1. cesium neodymium tetraphosphate in No. 14: r²SCAN avg. Bader vol. (Cs) 35.7 Å³, avg. Bader vol. (Nd) 15.9 Å³, avg. Bader vol. (P) 2.9 Å³, avg. Bader vol. (O) 16.0 Å³
2. C28H40O2 in P-1: r2SCAN+rVV10 m_h* at 3° from [110] 6.9 m0, effective mass of holes at 4° to the ab-plane normal 23 m0
3. Y4Se7S in P1: r2SCAN shifted to the HSE06 gap static refractive index n(0) 3.57, optical permittivity ε_opt 12.7, real refractive index (589 nm) 3.90, long-wavelength refractive-index anisotropy 1.272, birefringence at 589 nm 1.399, energy at which direct absorption first reaches 1 per micrometre 1.67 eV
4. CoPt5 in No. 12: r²SCAN elastic tensor component C44 67.2 GPa, elastic tensor component C55 102 GPa, elastic tensor component C66 107 GPa, elastic tensor component C15 -13.3 GPa, elastic tensor component C25 8.9 GPa, elastic tensor component C35 5.5 GPa
5. Rb4OsO4 in No. 12: r²SCAN V/N 22 Å³/atom
6. Ta2S in Pbcm: r²SCAN elastic tensor component C44 56.9 GPa, elastic tensor component C55 76.5 GPa, elastic tensor component C66 75.5 GPa
7. TaNi6Zn in No. 123: r²SCAN elastic tensor component C11 304 GPa, elastic tensor component C12 172 GPa, elastic tensor component C13 181 GPa, elastic tensor component C33 283 GPa, elastic tensor component C44 142 GPa, elastic tensor component C66 132 GPa
8. LiIn(CN2)2 in No. 60: r²SCAN E above hull 0.0 meV atom⁻¹, E_coh 5.09 eV per atom, crystallographic density D_x 3.54 g/cm^3
9. Ra2Mn(OH)6 in No. 14: r2SCAN+U V/N 12 Å³/atom
10. Pb2O(SeO4) in C2/m: r²SCAN shear elastic modulus 15.6 GPa, E-modulus 41.7 GPa, Poisson's ratio 0.34, crystallographic density D_x 7.17 g/cm^3, K 41.8 GPa, universal anisotropy factor A_U 3.5
11. C2H14F4O5SZr in P-1: r2SCAN+rVV10 distance between the nearest hydrogen and oxygen atoms 0.97 Å, distance between the nearest hydrogen and carbon atoms 1.09 Å, distance between the nearest oxygen and sulfur atoms 1.55 Å, distance between the nearest hydrogen and fluorine atoms 1.60 Å, distance between the nearest zirconium and fluorine atoms 2.00 Å
12. Ba2ZrIrO6 in No. 225: r²SCAN intraband plasma frequency 1.98 eV, square root of the mean-square Fermi velocity 2.43 ×10⁵ m/s, product of electrical resistivity ρ and carrier mean free path λ 31.9 ×10⁻¹⁶ Ω m², transport spin polarisation -100 %
13. Rb4SnO3 in No. 9: r2SCAN+rVV10 effective electron mass at 17° to the ab-plane normal 1.0 m0, m_e* (17° from [100]) 1.8 m0
14. ZrTi2Ta in No. 123: r²SCAN ratio of absorption cross-section to particle volume for a small sphere suspended in water at wavelengths of 400 to 700 nm 16 μm²/μm³, ratio of absorption cross-section to particle volume for a small sphere suspended in water at wavelengths of 700 to 1350 nm 4.7 μm²/μm³
15. Cu2MnGeTe2S2 in C2: r2SCAN shifted to the HSE06 gap calculated excess of the optical onset over the energy gap 0.03 eV, energy at which direct absorption first reaches 10 per micrometre 1.72 eV, 589 nm absorption coefficient due to k-conserving transitions 18 per μm, ideal solar cell efficiency η (thickness L = 0.5 μm, direct absorption) 32.1 %
16. Pr2Be2GeO7 in No. 113: r²SCAN size of the Ge NMR quadrupolar coupling C_Q 10.3 MHz, highest NQR transition frequency for Ge 1.72 MHz